Computed values

## Cs2 H2 S1 Se1 in Pm
SevenNet-l3i5 (machine-learned potential) results
remark: doubtful: it relaxed to a cell whose proportions differ from the given one's by over 8%
volume: 34 Å³/atom

## PbS₂ (lead disulfide) in Pbcn
LAK results
remark: doubtful: it includes the strain energy of another functional's geometry
formation energy: -0.4 eV/atom

## SiGeC2 in P-4m2
DFT-PBEsol results
volume: 11 Å³/atom

## S3 Sn1 Sr1 in R3̄c, with the lattice vectors of BaSnS₃
DFT-HSE06 results
calculated smallest direct gap: 0.884 eV

## O8 P2 Sr1 Zr1 in C2/m
SevenNet-l3i5 (machine-learned potential) results
formation energy: -2.8 eV/atom

## S2 Se2 Ta1 W1 in P3m1, +3% (0001) biaxial strain
DFT (LDA) results
density of states within about 0.2 eV of the Fermi level: 0.465 states/eV per atom

## P4 Sb1 Y5 in Immm, shear strain of +6.75% between the [010] and [001] directions
DFT-r2SCAN results
lowest optical phonon at the zone centre (negative if imaginary): 76.12 cm⁻¹

## zincblende gallium(III) antimonide
DFT-PBEsol results
Vickers hardness (empirical estimate): 4.648 GPa
longitudinal speed of sound in a polycrystal: 4.083 km/s
transverse speed of sound in a polycrystal: 2.351 km/s
elastic Debye temperature: 254.3 K
experimental value: Knoop hardness = 4.48 GPa (sphalerite, varies by 0.27 GPa with indenter orientation), longitudinal speed of sound = 4.3 km/s, transverse speed of sound = 2.52 km/s, Debye temperature = 265 K (bulk value)

## SbB3P2As2 in P3m1
RPA@r2SCAN results
formation energy: -0.2 eV/atom

## Co1 W1 in P4/mmm
LAK results
volume: 13 Å³/atom

## Ge1 Li2 Se3 in Imm2
DFT-r2SCAN results
formation energy: -0.9 eV/atom

## Cd1 Mg1 Te4 Zn2 in P4̄2m
DFT-r2SCAN results
highest zone-centre vibration of the computed cell: 264.9 cm⁻¹